Simulation summary

Ba2GaNbO6 in No. 194 was studied in r2SCAN meta-GGA, where its density equals 6.56 g/cm³, its energy above competing phases equals 20 meV/atom and its cohesive energy equals 5.96 eV/atom.

Within DFT (PBEsol), BaB2C2 in No. 127 is found to have a density of 4.69 g/cm³, an energy above competing phases of 67 meV/atom and a states at Fermi level of 0.10 per eV per atom.

Ni9Pt7 in No. 166 was studied in r2SCAN meta-GGA, where its volume equals 13.1 Å³/atom.

KTi17Ta3C14O10 in P-3m1 was studied in r2SCAN meta-GGA, where its shear modulus equals 59 GPa and its Young's modulus equals 149 GPa.

Within r2SCAN, from the Fermi surface, WIr2 in No. 63 is found to have a mean plasma frequency of 4.37 eV.

Within r2SCAN+rVV10, SrSn3Sb4 in No. 62 is found to have a density of 6.02 g/cm³, an energy above competing phases of -21 meV/atom, a cohesive energy of 3.28 eV/atom and a states at Fermi level of 0.02 per eV per atom.

Ca4Bi4WO13 in No. 83 was studied in r2SCAN+rVV10, where its computed band gap equals 1.90 eV.

Within derived from a search for surface states (r2SCAN), tetragonal Bi4Ti3O12 (remark: a learned potential puts a cut that couldn't be used 0.13 J/m² lower; the crystal distorts in a learned potential) is found to have a share of the crystal's semilocal gap that the face keeps of 100 %.

Ba8Ru7O24 in P-3m1 was studied in HSE06 hybrid DFT, where its computed least direct gap equals 1.55 eV.

Within r2SCAN+rVV10, the (0001) face of K3Sc4Te8 in No. 166 is found to have a work function of 6.30 eV.

Within r2SCAN meta-GGA, the (100) face of Ba2ZnO2F2 in No. 64 is found to have a semilocal ionisation energy of 2.26 eV and a semilocal electron affinity of 0.24 eV.

Within r2SCAN meta-GGA, Ru5Al3 in No. 229 is found to have a largest atomic moment of 1.48 μB, a magnetisation of 0.00 T, a size of the spin polarisation at Fermi level of 0.00 % and a lead of parallel spins over the best other order of -33 meV per magnetic atom.